DFT results

| compound | case | functional | remark | energy released per atom when isolated adatoms aggregate into the cluster (positive if exothermic) [eV] | reaction energy for cluster(N) → cluster(N−1) + isolated adatom, all adsorbed [eV] | energy per atom relative to the bulk metal [eV] | per-atom atomisation energy of the adsorbed cluster into gas-phase atoms, leaving the clean slab [eV] |
|---|---|---|---|---|---|---|---|
| 4-atom Pd cluster on θ-TaN(0001) terminated by one monolayer of NH in the next N positions | most stable configuration found, no reaction with the surface | PBEsol | the same calculation in r2SCAN+rVV10 missed its lab check; an idealized termination | 1.06 | 1.93 | 2.08 | 2.37 |